{"formula": "AlGa₂InSb₄", "sg": "R3m", "xc": "rVV10", "volume [A^3/atom]": 32.2}